Simulation summary

DD-r2SCAN predicts that Y on Hf's site next to interstitial H in HfO2 (Pca21) (in its lowest form at each charge) (remark: not checked against measurements) has a trace of the relaxation volume tensor for q = -2, E$_F$ at the VBM of 10.0 Å^3, a relaxation volume at charge -2, Fermi level at the bottom of the conduction band of 6.4 Å^3, a gradient of formation energy against tensile biaxial strain, (001) plane, charge -2, p-type limit (E$_F$ at VBM) of -109 meV/% and a strain derivative of the defect formation energy under uniaxial tension along [100], charge state -2, Fermi level at the VBM of 14 meV/%.
PBEsol ΔSCF on r2SCAN geometries gives a Ta atom (bonded to 6 N at 1.85 to 2.66 Å; bonded to the added N; 0.3 Å outside the electrode's outer plane) at N on O's site (2.1 Å into the amorphous HfO2 from the electrode's outer plane) in a stack of TaN(001)/a-HfO$_2$/TaN(001) (+4.8 O/nm²) (remark: atoms' shifts narrowly missed their lab check; one small model of the interface; the stack has a lower, rebuilt form; includes a wider rearrangement of the stack) a ΔE$_B$(Ta 4f) relative to the same atom in the defect-free system of 0.17 eV, an initial-state Ta 4f binding energy shift relative to the same atom in the defect-free structure of -0.14 eV and a final-state (screening) contribution to the Ta 4f binding energy shift relative to the same atom in the defect-free structure of 0.31 eV.